Simulation summary

Mo2C in Pbcn, interstitial S, most stable site, S taken from H2S with release of H2
functional: PBEsol on rescaled r2SCAN geometries
remark: not checked against measurements; the lowest interstitial has a host atom off its site, which may take a high barrier to reach; in the undisturbed crystal it would dissolve less, bind to vacancies more strongly and perhaps move faster
solution energy (without zero-point energy): 2.95 eV
solution energy (with zero-point energy from r2SCAN): 2.89 eV

RuO2 in P42/mnm, bound N–vacancy pair, with the vacancy on the Ru site,, N-O coordination number 1, one O leaves its site to form the antisite O_Ru, incl. vacancy formation, μ_N from N2(g), μ_Ru from the pure element
functional: DFT-r2SCAN
remark: not checked against measurements; run without spin, though r2SCAN would give the crystal moments
solution energy (without zero-point energy): 5.00 eV
solution energy (with zero-point energy): 5.06 eV